the gas-phase reaction HfI4 + Si(NH2)4 → Hf(NHSi(NH2)3)I3 + HI, second reactant: a molecular model of an amino group; surface modeled: silicon nitride by transition-state theory with Eckart tunneling on ωB97M-V//ωB97X-D3(BJ) (remark: not checked against measurements; the pair has a much lower bound form, so the molecule may stay on the site instead; another of the model's groups binds in the highest saddle, which may lie too low; overstated, as the saddle lies below the reactants; the pair may be trapped as a complex) -> log10 of the rate constant in cm³ molecule⁻¹ s⁻¹ (100 °C, high-pressure limit) -12.3, log10 of the rate constant in cm³ molecule⁻¹ s⁻¹ (200 °C, high-pressure limit) -12.8, log10 of the rate constant in cm³ molecule⁻¹ s⁻¹ (300 °C, high-pressure limit) -13.2, log10 of the rate constant in cm³ molecule⁻¹ s⁻¹ (400 °C, high-pressure limit) -13.4
gas-phase reaction Hf(CH3O)3Cp + cyclo[OSiH2OSiH2OSiH2] → Hf(OSiH2OSiH2OSiH2OCH3)(CH3O)2Cp, second reactant: a molecular model of a siloxane ring of three Si; surface modeled: silica by transition-state theory with Eckart tunneling on PBE0-D3(BJ)//ωB97X-D3(BJ) (remark: not checked against measurements; overstated, as the saddle lies below the reactants) -> log10 of the rate constant in cm³ molecule⁻¹ s⁻¹ (100 °C, high-pressure limit) -13.2, log10 of the rate constant in cm³ molecule⁻¹ s⁻¹ (200 °C, high-pressure limit) -14.0, log10 of the rate constant in cm³ molecule⁻¹ s⁻¹ (300 °C, high-pressure limit) -14.5, log10 of the rate constant in cm³ molecule⁻¹ s⁻¹ (400 °C, high-pressure limit) -14.7
gas-phase ligand exchange Rh(acac)3 + AlH3 → RhH(acac)2 + AlH2(acac), acac: acetylacetonate by transition-state theory with Eckart tunneling on ωB97M-V//ωB97X-D3(BJ) (remark: not checked against measurements) -> log10 of the rate constant in cm³ molecule⁻¹ s⁻¹ (100 °C, high-pressure limit) -18.6, log10 of the rate constant in cm³ molecule⁻¹ s⁻¹ (200 °C, high-pressure limit) -17.4, log10 of the rate constant in cm³ molecule⁻¹ s⁻¹ (300 °C, high-pressure limit) -16.6, log10 of the rate constant in cm³ molecule⁻¹ s⁻¹ (400 °C, high-pressure limit) -16.0
abstraction reaction Zn(C2H5)2 + OH → Zn(C2H4)(C2H5) + H2O in the gas phase by transition-state theory with Eckart tunneling on PBE0-D3(BJ)//ωB97X-D3(BJ) (remark: in ωB97M-V at 300 °C it's limited by collisions, so only an upper bound; overstated, as the saddle lies below the reactants) -> log10 of the rate constant in cm³ molecule⁻¹ s⁻¹ (100 °C, high-pressure limit) -9.2, log10 of the rate constant in cm³ molecule⁻¹ s⁻¹ (200 °C, high-pressure limit) -9.2, log10 of the rate constant in cm³ molecule⁻¹ s⁻¹ (300 °C, high-pressure limit) -9.2, log10 of the rate constant in cm³ molecule⁻¹ s⁻¹ (400 °C, high-pressure limit) -9.1
abstraction reaction MoOCl4 + CH3 → MoOCl3 + CH3Cl in the gas phase by transition-state theory with Eckart tunneling on PBE0-D3(BJ)//ωB97X-D3(BJ) (remark: not checked against measurements; overstated, as the saddle lies below the reactants) -> log10 of the rate constant in cm³ molecule⁻¹ s⁻¹ (100 °C, high-pressure limit) -10.1, log10 of the rate constant in cm³ molecule⁻¹ s⁻¹ (200 °C, high-pressure limit) -10.4, log10 of the rate constant in cm³ molecule⁻¹ s⁻¹ (300 °C, high-pressure limit) -10.5, log10 of the rate constant in cm³ molecule⁻¹ s⁻¹ (400 °C, high-pressure limit) -10.6
gas-phase reaction between WO2Cl2 and BH3 yielding the addition product WH(O)(BH2O)Cl2 by transition-state theory with Eckart tunneling on PW6B95-D3(BJ)//ωB97X-D3(BJ) (remark: not checked against measurements; in ωB97M-V at 300 °C it's limited by collisions, so only an upper bound; overstated, as the saddle lies below the reactants; may be far slower at low pressure) -> log10 of the rate constant in cm³ molecule⁻¹ s⁻¹ (100 °C, high-pressure limit) -9.2, log10 of the rate constant in cm³ molecule⁻¹ s⁻¹ (200 °C, high-pressure limit) -9.2, log10 of the rate constant in cm³ molecule⁻¹ s⁻¹ (300 °C, high-pressure limit) -9.1, log10 of the rate constant in cm³ molecule⁻¹ s⁻¹ (400 °C, high-pressure limit) -9.1
oxidative addition of CH3CH2I to Ir(acac)(CO) to form Ir(C2H5)(acac)I(CO) in the gas phase, acac: acetylacetonate by transition-state theory with Eckart tunneling on ωB97M-V//ωB97X-D3(BJ) (remark: this method missed its lab check on rates; overstated, as the saddle lies below the reactants; may be far slower at low pressure; backside and radical paths weren't searched) -> log10 of the rate constant in cm³ molecule⁻¹ s⁻¹ (100 °C, high-pressure limit) -9.7, log10 of the rate constant in cm³ molecule⁻¹ s⁻¹ (200 °C, high-pressure limit) -10.4, log10 of the rate constant in cm³ molecule⁻¹ s⁻¹ (300 °C, high-pressure limit) -11.2, log10 of the rate constant in cm³ molecule⁻¹ s⁻¹ (400 °C, high-pressure limit) -11.8
the gas-phase protolysis ScCl3 + HCOOH → Sc(HCOO)Cl2 + HCl by transition-state theory with Eckart tunneling on ωB97M-V//ωB97X-D3(BJ) (remark: this method missed its lab check on rates; in ωB97M-V at 300 °C it's limited by collisions, so only an upper bound; overstated, as the saddle lies below the reactants) -> log10 of the rate constant in cm³ molecule⁻¹ s⁻¹ (100 °C, high-pressure limit) -9.4, log10 of the rate constant in cm³ molecule⁻¹ s⁻¹ (200 °C, high-pressure limit) -9.4, log10 of the rate constant in cm³ molecule⁻¹ s⁻¹ (300 °C, high-pressure limit) -9.4, log10 of the rate constant in cm³ molecule⁻¹ s⁻¹ (400 °C, high-pressure limit) -9.5
the gas-phase abstraction Ru(EtCp)(dmpd) + CH3 → Ru(CH3C(CH2)CHC(CH2)CH2)(EtCp) + CH4, dmpd: 2,4-dimethylpentadienyl by transition-state theory with Eckart tunneling on ωB97M-V//ωB97X-D3(BJ) (remark: not checked against measurements) -> log10 of the rate constant in cm³ molecule⁻¹ s⁻¹ (100 °C, high-pressure limit) -18.6, log10 of the rate constant in cm³ molecule⁻¹ s⁻¹ (200 °C, high-pressure limit) -17.7, log10 of the rate constant in cm³ molecule⁻¹ s⁻¹ (300 °C, high-pressure limit) -16.9, log10 of the rate constant in cm³ molecule⁻¹ s⁻¹ (400 °C, high-pressure limit) -16.4
the gas-phase abstraction InF3 + H → InF2 + HF by transition-state theory with Eckart tunneling on CCSD(T)//ωB97X-D3(BJ) (remark: this method's rates of abstraction were about tenfold off measurements; overstated, as the saddle lies below the reactants; its basis overbinds saddles with such heavy atoms, so the barrier is probably too low) -> log10 of the rate constant in cm³ molecule⁻¹ s⁻¹ (100 °C, high-pressure limit) -11.5, log10 of the rate constant in cm³ molecule⁻¹ s⁻¹ (200 °C, high-pressure limit) -11.2, log10 of the rate constant in cm³ molecule⁻¹ s⁻¹ (300 °C, high-pressure limit) -11.0, log10 of the rate constant in cm³ molecule⁻¹ s⁻¹ (400 °C, high-pressure limit) -10.9
gas-phase reaction In(CH3)3 + CH3OH → In(CH3O)(CH3)2 + CH4 by transition-state theory with Eckart tunneling on PW6B95-D3(BJ)//ωB97X-D3(BJ) (remark: the same calculation in ωB97M-V missed its lab check on rates) -> log10 of the rate constant in cm³ molecule⁻¹ s⁻¹ (100 °C, high-pressure limit) -19.4, log10 of the rate constant in cm³ molecule⁻¹ s⁻¹ (200 °C, high-pressure limit) -18.4, log10 of the rate constant in cm³ molecule⁻¹ s⁻¹ (300 °C, high-pressure limit) -17.7, log10 of the rate constant in cm³ molecule⁻¹ s⁻¹ (400 °C, high-pressure limit) -17.1
the gas-phase reaction HfI4 + SiH(NH2)3 → HfHI3 + SiI(NH2)3, second reactant: a molecular model of a hydride on nitride; surface modeled: silicon nitride by transition-state theory with Eckart tunneling on r2SCAN-D4//ωB97X-D3(BJ) (remark: not checked against measurements; in ωB97M-V at 300 °C it's limited by the products' separation, so only an upper bound; another of the model's groups binds in the highest saddle, which may lie too low; overstated, as the saddle lies below the reactants) -> log10 of the rate constant in cm³ molecule⁻¹ s⁻¹ (100 °C, high-pressure limit) -21.8, log10 of the rate constant in cm³ molecule⁻¹ s⁻¹ (200 °C, high-pressure limit) -18.9, log10 of the rate constant in cm³ molecule⁻¹ s⁻¹ (300 °C, high-pressure limit) -17.5, log10 of the rate constant in cm³ molecule⁻¹ s⁻¹ (400 °C, high-pressure limit) -17.2
gas-phase ligand exchange between AlF3 and SiCl4 to form AlClF2 and SiCl3F by transition-state theory with Eckart tunneling on ωB97M-V//ωB97X-D3(BJ) (remark: not checked against measurements) -> log10 of the rate constant in cm³ molecule⁻¹ s⁻¹ (100 °C, high-pressure limit) -15.1, log10 of the rate constant in cm³ molecule⁻¹ s⁻¹ (200 °C, high-pressure limit) -14.9, log10 of the rate constant in cm³ molecule⁻¹ s⁻¹ (300 °C, high-pressure limit) -14.7, log10 of the rate constant in cm³ molecule⁻¹ s⁻¹ (400 °C, high-pressure limit) -14.6
gas-phase insertion Pt(MeCp)(CH3)3 + SiCl2 → Pt(SiCl2CH3)(MeCp)(CH3)2 by transition-state theory with Eckart tunneling on ωB97M-V//ωB97X-D3(BJ) (remark: this method missed its lab check on rates; may be far slower at low pressure) -> log10 of the rate constant in cm³ molecule⁻¹ s⁻¹ (100 °C, high-pressure limit) -31.3, log10 of the rate constant in cm³ molecule⁻¹ s⁻¹ (200 °C, high-pressure limit) -28.1, log10 of the rate constant in cm³ molecule⁻¹ s⁻¹ (300 °C, high-pressure limit) -26.0, log10 of the rate constant in cm³ molecule⁻¹ s⁻¹ (400 °C, high-pressure limit) -24.4
gas-phase ligand exchange between MoO2F2 and AlH3 to form MoH(O)2F and AlH2F by transition-state theory with Eckart tunneling on PW6B95-D3(BJ)//ωB97X-D3(BJ) (remark: not checked against measurements; in ωB97M-V at 300 °C it's limited by collisions, so only an upper bound; overstated, as the saddle lies below the reactants; the pair may be trapped as a complex; a second search found a slower path, over a saddle) -> log10 of the rate constant in cm³ molecule⁻¹ s⁻¹ (100 °C, high-pressure limit) -9.4, log10 of the rate constant in cm³ molecule⁻¹ s⁻¹ (200 °C, high-pressure limit) -9.3, log10 of the rate constant in cm³ molecule⁻¹ s⁻¹ (300 °C, high-pressure limit) -9.3, log10 of the rate constant in cm³ molecule⁻¹ s⁻¹ (400 °C, high-pressure limit) -9.2
gas-phase reaction Hf(N(CH3)2)3Cp + SiH(NH2)3 → HfH(N(CH3)2)2Cp + Si(NH2)3(N(CH3)2), second reactant: a molecular model of a hydride on nitride; surface modeled: silicon nitride by transition-state theory with Eckart tunneling on PBE0-D3(BJ)//ωB97X-D3(BJ) (remark: not checked against measurements) -> log10 of the rate constant in cm³ molecule⁻¹ s⁻¹ (100 °C, high-pressure limit) -22.6, log10 of the rate constant in cm³ molecule⁻¹ s⁻¹ (200 °C, high-pressure limit) -21.6, log10 of the rate constant in cm³ molecule⁻¹ s⁻¹ (300 °C, high-pressure limit) -20.9, log10 of the rate constant in cm³ molecule⁻¹ s⁻¹ (400 °C, high-pressure limit) -20.4
the gas-phase oxidative addition MoCp2 + H2O → MoHCp2(OH) by transition-state theory with Eckart tunneling on ωB97M-V//ωB97X-D3(BJ) (remark: this method missed its lab check on rates; needs a change of spin, so may be far slower; may be far slower at low pressure) -> log10 of the rate constant in cm³ molecule⁻¹ s⁻¹ (100 °C, singlet path, high-pressure limit) -22.8, log10 of the rate constant in cm³ molecule⁻¹ s⁻¹ (200 °C, singlet path, high-pressure limit) -21.0, log10 of the rate constant in cm³ molecule⁻¹ s⁻¹ (300 °C, singlet path, high-pressure limit) -19.8, log10 of the rate constant in cm³ molecule⁻¹ s⁻¹ (400 °C, singlet path, high-pressure limit) -18.8
gas-phase ligand exchange between SiH(CH3)3 and Si2H6 to form SiH2(CH3)2 and CH3SiH2SiH3 by transition-state theory with Eckart tunneling on ωB97M-V//ωB97X-D3(BJ) (remark: not checked against measurements) -> log10 of the rate constant in cm³ molecule⁻¹ s⁻¹ (100 °C, high-pressure limit) -55.7, log10 of the rate constant in cm³ molecule⁻¹ s⁻¹ (200 °C, high-pressure limit) -47.1, log10 of the rate constant in cm³ molecule⁻¹ s⁻¹ (300 °C, high-pressure limit) -41.4, log10 of the rate constant in cm³ molecule⁻¹ s⁻¹ (400 °C, high-pressure limit) -37.5
vapor-phase conversion of Zn(C2H5)2 to Zn(N(CH3)2)(C2H5) by protonolysis with HN(CH3)2 (byproduct C2H6) by transition-state theory with Eckart tunneling on PW6B95-D3(BJ)//ωB97X-D3(BJ) (remark: the same calculation in ωB97M-V missed its lab check on rates) -> log10 of the rate constant in cm³ molecule⁻¹ s⁻¹ (100 °C, high-pressure limit) -27.2, log10 of the rate constant in cm³ molecule⁻¹ s⁻¹ (200 °C, high-pressure limit) -24.8, log10 of the rate constant in cm³ molecule⁻¹ s⁻¹ (300 °C, high-pressure limit) -23.1, log10 of the rate constant in cm³ molecule⁻¹ s⁻¹ (400 °C, high-pressure limit) -21.8
gas-phase ligand exchange between NbCl5 and SiH(CH3)3 to form NbHCl4 and SiCl(CH3)3 by transition-state theory with Eckart tunneling on PW6B95-D3(BJ)//ωB97X-D3(BJ) (remark: not checked against measurements) -> log10 of the rate constant in cm³ molecule⁻¹ s⁻¹ (100 °C, high-pressure limit) -20.6, log10 of the rate constant in cm³ molecule⁻¹ s⁻¹ (200 °C, high-pressure limit) -19.4, log10 of the rate constant in cm³ molecule⁻¹ s⁻¹ (300 °C, high-pressure limit) -18.6, log10 of the rate constant in cm³ molecule⁻¹ s⁻¹ (400 °C, high-pressure limit) -18.0
the gas-phase protolysis BCl3 + HCOOH → BCl2OCHO + HCl by transition-state theory with Eckart tunneling on ωB97M-V//ωB97X-D3(BJ) (remark: this method missed its lab check on rates; overstated, as the saddle lies below the reactants) -> log10 of the rate constant in cm³ molecule⁻¹ s⁻¹ (100 °C, high-pressure limit) -13.8, log10 of the rate constant in cm³ molecule⁻¹ s⁻¹ (200 °C, high-pressure limit) -13.9, log10 of the rate constant in cm³ molecule⁻¹ s⁻¹ (300 °C, high-pressure limit) -13.9, log10 of the rate constant in cm³ molecule⁻¹ s⁻¹ (400 °C, high-pressure limit) -13.9
gas-phase reaction Al(C2H5)3 + N2H4 → Al(NH2NH)(C2H5)2 + C2H6 by transition-state theory with Eckart tunneling on ωB97M-V//ωB97X-D3(BJ) (remark: this method missed its lab check on rates) -> log10 of the rate constant in cm³ molecule⁻¹ s⁻¹ (100 °C, high-pressure limit) -16.6, log10 of the rate constant in cm³ molecule⁻¹ s⁻¹ (200 °C, high-pressure limit) -16.2, log10 of the rate constant in cm³ molecule⁻¹ s⁻¹ (300 °C, high-pressure limit) -15.9, log10 of the rate constant in cm³ molecule⁻¹ s⁻¹ (400 °C, high-pressure limit) -15.6
the gas-phase oxidative addition Ru(CH2CHCHCH2)(CO)2 + NH3 → RuH(CH2CHCHCH2)(NH2)(CO)2 by transition-state theory with Eckart tunneling on CCSD(T)//ωB97X-D3(BJ) (remark: the same calculation in ωB97M-V missed its lab check on rates; part of the path wasn't followed, so the barrier may be higher; may be far slower at low pressure; its basis overbinds saddles with such heavy atoms, so the barrier is probably too low) -> log10 of the rate constant in cm³ molecule⁻¹ s⁻¹ (100 °C, high-pressure limit) -25.7, log10 of the rate constant in cm³ molecule⁻¹ s⁻¹ (200 °C, high-pressure limit) -23.2, log10 of the rate constant in cm³ molecule⁻¹ s⁻¹ (300 °C, high-pressure limit) -21.5, log10 of the rate constant in cm³ molecule⁻¹ s⁻¹ (400 °C, high-pressure limit) -20.3
homogeneous gas-phase silylation step Si(CH3)4 + SiH4 → CH3Si(CH3)2SiH3 + CH4 by transition-state theory with Eckart tunneling on CCSD(T)//ωB97X-D3(BJ) (remark: not checked against measurements) -> log10 of the rate constant in cm³ molecule⁻¹ s⁻¹ (100 °C, high-pressure limit) -59.2, log10 of the rate constant in cm³ molecule⁻¹ s⁻¹ (200 °C, high-pressure limit) -49.3, log10 of the rate constant in cm³ molecule⁻¹ s⁻¹ (300 °C, high-pressure limit) -42.8, log10 of the rate constant in cm³ molecule⁻¹ s⁻¹ (400 °C, high-pressure limit) -38.2
gas-phase ligand exchange between SiHCl3 and Al(CH3)3 to form SiHCl2CH3 and Al(CH3)2Cl by transition-state theory with Eckart tunneling on ωB97M-V//ωB97X-D3(BJ) (remark: not checked against measurements) -> log10 of the rate constant in cm³ molecule⁻¹ s⁻¹ (100 °C, high-pressure limit) -24.5, log10 of the rate constant in cm³ molecule⁻¹ s⁻¹ (200 °C, high-pressure limit) -22.5, log10 of the rate constant in cm³ molecule⁻¹ s⁻¹ (300 °C, high-pressure limit) -21.2, log10 of the rate constant in cm³ molecule⁻¹ s⁻¹ (400 °C, high-pressure limit) -20.2
gas-phase silylation Al(CH3CH(CH3)O)(CH3)2 + SiH4 → Al(SiH3)(CH3)2 + CH3CH(CH3)OH by transition-state theory with Eckart tunneling on r2SCAN-D4//ωB97X-D3(BJ) (remark: not checked against measurements) -> log10 of the rate constant in cm³ molecule⁻¹ s⁻¹ (100 °C, high-pressure limit) -28.3, log10 of the rate constant in cm³ molecule⁻¹ s⁻¹ (200 °C, high-pressure limit) -25.1, log10 of the rate constant in cm³ molecule⁻¹ s⁻¹ (300 °C, high-pressure limit) -23.0, log10 of the rate constant in cm³ molecule⁻¹ s⁻¹ (400 °C, high-pressure limit) -21.5
gas-phase silylation Ru(MeCp)2 + SiH4 → Ru(MeCp)(SiH3) + MeCpH, MeCpH: 1-methylcyclopentadiene by transition-state theory with Eckart tunneling on PW6B95-D3(BJ)//ωB97X-D3(BJ) (remark: not checked against measurements; in ωB97M-V at 300 °C it's limited by the products' separation, so only an upper bound) -> log10 of the rate constant in cm³ molecule⁻¹ s⁻¹ (100 °C, high-pressure limit) -47.5, log10 of the rate constant in cm³ molecule⁻¹ s⁻¹ (200 °C, high-pressure limit) -38.7, log10 of the rate constant in cm³ molecule⁻¹ s⁻¹ (300 °C, high-pressure limit) -32.9, log10 of the rate constant in cm³ molecule⁻¹ s⁻¹ (400 °C, high-pressure limit) -28.8
gas-phase reaction Al(CH3CH(CH3)O)(CH3)2 + Si(NH2)4 → Al(NHSi(NH2)3)(CH3CH(CH3)O)(CH3) + CH4, second reactant: a molecular model of an amino group; surface modeled: silicon nitride by transition-state theory with Eckart tunneling on PBE0-D3(BJ)//ωB97X-D3(BJ) (remark: not checked against measurements) -> log10 of the rate constant in cm³ molecule⁻¹ s⁻¹ (100 °C, high-pressure limit) -16.4, log10 of the rate constant in cm³ molecule⁻¹ s⁻¹ (200 °C, high-pressure limit) -16.4, log10 of the rate constant in cm³ molecule⁻¹ s⁻¹ (300 °C, high-pressure limit) -16.4, log10 of the rate constant in cm³ molecule⁻¹ s⁻¹ (400 °C, high-pressure limit) -16.4
reaction MoOCl4(g) + SiH3N(CH3)2(g) → MoO(N(CH3)2)Cl3(g) + SiH3Cl(g) by transition-state theory with Eckart tunneling on PBE0-D3(BJ)//ωB97X-D3(BJ) (remark: not checked against measurements) -> log10 of the rate constant in cm³ molecule⁻¹ s⁻¹ (100 °C, high-pressure limit) -19.6, log10 of the rate constant in cm³ molecule⁻¹ s⁻¹ (200 °C, high-pressure limit) -19.0, log10 of the rate constant in cm³ molecule⁻¹ s⁻¹ (300 °C, high-pressure limit) -18.5, log10 of the rate constant in cm³ molecule⁻¹ s⁻¹ (400 °C, high-pressure limit) -18.1
the gas-phase reaction Al(CH3CH(CH3)O)(CH3)2 + cyclo[NHSiH2NHSiH2] → Al(NHSiH2NHSiH2CH3)(CH3CH(CH3)O)(CH3), second reactant: a molecular model of a silazane ring of two Si; surface modeled: silicon nitride by transition-state theory with Eckart tunneling on PW6B95-D3(BJ)//ωB97X-D3(BJ) (remark: not checked against measurements; a structure keeps a stray imaginary mode; overstated, as the saddle lies below the reactants) -> log10 of the rate constant in cm³ molecule⁻¹ s⁻¹ (100 °C, high-pressure limit) -12.9, log10 of the rate constant in cm³ molecule⁻¹ s⁻¹ (200 °C, high-pressure limit) -13.7, log10 of the rate constant in cm³ molecule⁻¹ s⁻¹ (300 °C, high-pressure limit) -14.2, log10 of the rate constant in cm³ molecule⁻¹ s⁻¹ (400 °C, high-pressure limit) -14.5
gas-phase oxidative-addition pathway from Rh(CH2CHCH2)(CO)2 + H2 to RhH2(CH2CHCH2)(CO)2 by transition-state theory with Eckart tunneling on ωB97M-V//ωB97X-D3(BJ) (remark: this method missed its lab check on rates; may be far slower at low pressure) -> log10 of the rate constant in cm³ molecule⁻¹ s⁻¹ (100 °C, high-pressure limit) -18.3, log10 of the rate constant in cm³ molecule⁻¹ s⁻¹ (200 °C, high-pressure limit) -16.9, log10 of the rate constant in cm³ molecule⁻¹ s⁻¹ (300 °C, high-pressure limit) -16.1, log10 of the rate constant in cm³ molecule⁻¹ s⁻¹ (400 °C, high-pressure limit) -15.4
abstraction reaction RhCl3 + CH3 → RhCl2 + CH3Cl in the gas phase by transition-state theory with Eckart tunneling on PBE0-D3(BJ)//ωB97X-D3(BJ) (remark: not checked against measurements; in ωB97M-V at 300 °C it's limited by collisions, so only an upper bound; a ground state's spin is unsure; needs a change of spin, so may be far slower; overstated, as the saddle lies below the reactants) -> log10 of the rate constant in cm³ molecule⁻¹ s⁻¹ (100 °C, doublet path, high-pressure limit) -9.2, log10 of the rate constant in cm³ molecule⁻¹ s⁻¹ (200 °C, doublet path, high-pressure limit) -9.2, log10 of the rate constant in cm³ molecule⁻¹ s⁻¹ (300 °C, doublet path, high-pressure limit) -9.1, log10 of the rate constant in cm³ molecule⁻¹ s⁻¹ (400 °C, doublet path, high-pressure limit) -9.1